First-principles data

Within revTPSS, tetragonal Li₄Na₂HgPb (P4/mmm) (remark: doubtful: it includes the strain energy of another functional's geometry) is found to have a mixing energy relative to Li₂NaPb and Li₂NaHg in the Fm3̄m structure of -0.215 meV per atom.